Calculated properties

amorphous HfO$_{2}$ surface with an OH density of 6.7 nm⁻², reaction O-H* + MoO2Cl2 → O-MoOCl2(OH)*, 10 Pa gas pressure, 1.19 nm² cell / transition-state theory on HSE06-D3(BJ)//r²SCAN+rVV10 (remark: r2SCAN+rVV10 missed its lab check on sticking probabilities; a higher saddle may lie on the way; one patch of a glass that a learned potential made; with estimated vibrations) / log10 of the rate constant from the adsorbed state in s⁻¹ at 250 °C 11.5